Simulation summary

r2SCAN gives an O atom (bonded to 1 Ga and 2 Zn; 3.74 Å from the defect) at interstitial H (charge -1; as a hydroxyl; nearest metals Ga at 2.3 Å, Ga at 2.6 Å, In at 2.9 Å, Ga at 2.9 Å and Zn at 3.0 Å) in amorphous InGaZnO<sub>4</sub> generated with a cooling rate of 270 K/ps (remark: not checked against measurements; a learned potential made the glass; metals trap two of the electrons, and in HSE06 such forms are almost never as stable as charge +1; includes a lasting rearrangement of the glass; without the cell's charged background, about 0.2 eV higher per unit of positive charge; with the core hole its sign may differ) an initial-state O 1s core-level shift (CLS) from the mean O binding energy in the defect-free film of -0.51 eV and an initial-state O 1s core-level binding energy shift relative to the same atom in the defect-free structure of -0.19 eV.